DFT results

diamond cubic Si (space group #227), Ni_Si defect / DD-RSH-CAM / distance from the Ni atom to its nearest neighbour, Si (charge 0) 2.37 Å / displacement of the Ni atom from the lattice site (charge 0) 0.20 Å / distance from the Ni atom to its nearest neighbour, Si (charge -1) 2.35 Å / displacement of the Ni atom from the lattice site (charge -1) 0.17 Å